Calculated properties

Crystal & Symmetry & Case & Method & Remark & Result \\
\hline
WCu$_5$ & No. 182 & - & PBE & - & volume per atom 13 Å³ per atom \\
PtAuSn$_8$ & No. 21 & (100) surface, film 12.9 angstroms in thickness & WC & doubtful: the cells may differ in a second way, such as a distortion that only some of them made, so their differences needn't come from the stated change & DOS within ~0.2 eV of E$_F$ 0.452 states/eV per atom \\
Cu$_5$Zn$_2$ & No. 166 & - & PET-OMat-S (machine-learned potential) & - & formation energy per atom 0.0 eV/atom \\
MnFe$_2$Ni$_9$ & No. 164 & (0001) surface, film 12.1 angstroms in thickness & PBEsol & - & γ$_{surf}$ 2.4 J/m^2 \\
ZrTiTe$_4$ & No. 10 & two-dimensional crystal, thickness 1 layer & rev-vdW-DF2 & - & work function Φ 5.0 eV \\
zinc-blende cuprous chloride & - & (110) surface, film 5.8 angstroms in thickness & PBE+D3(BJ) & doubtful: the cells may differ in a second way, such as a distortion that only some of them made, so their differences needn't come from the stated change & EA 3.8 eV \\
WMo$_3$S$_8$ & No. 6 & - & SCAN & doubtful: it includes the strain energy of another functional's geometry & formation energy per atom -0.7 eV/atom \\
Mg$_4$H$_2$O$_5$ & No. 164 & two-dimensional crystal, 2-layer slab & PBE+D3(BJ) & - & theoretical minimum direct energy gap 2.644 eV \\
In$_2$ScGaAl$_4$O$_{12}$ & No. 1 & - & optB88-vdW & - & average electron effective mass 0.35 mₑ \\
Bi3SbTe6 & Cm & sheet, 1 layer & HSE06@PBE & - & theoretical minimum direct energy gap 1.589 eV \\
ZrPtSi2 & Pmn21 & (100) surface, 8.1 Å film & PET-OMAD-S (machine-learned potential) & - & γ$_{surf}$ 1.4 J/m^2 \\
YScN$_2$ & No. 123 & O dopant on a N site (ON) (next to 4 Sc and 2 Y), on 1 of 16 sublattice sites & TPSS & doubtful: it includes the strain energy of another functional's geometry & substitutional energy -3.2 eV \\